DFT results

The In–Lu complex (In_Hf–Lu_Hf) in monoclinic hafnium oxide (charge -1, spin 1/2, about C1 symmetry, nucleus: Hf with 7 O at 2.05 to 2.21 Å, 2.1 Å from the atom with the most spin) was studied in DD-PBE0 on HSE06 geometries (remark: this charge is never the stable one), where its ∫(ρ↑ − ρ↓) dV over the atom's Voronoi cell equals -0.015 electrons.